Calculated properties

Crystal  Case  Functional  Result
vacancy-compensated La-doped Pca2₁ Hf0.75Zr0.25O2, La on 6.25% of cation sites and vacancies on 1.56% of O sites  fully relaxed, single Hf23Zr7La2O63 SQS  r2SCAN+rVV10  density 9.212 g/cm³; effective polar phonon frequency 297 cm-1
solid La(C13H23)3 (C13H23 has SMILES C=C(C=C([CH2-])C(C)(C)C)C(C)(C)C)  crystalline molecular solid, P-1 symmetry, primitive-cell Z = 2  rev-vdW-DF2  density 1.210 g/cm³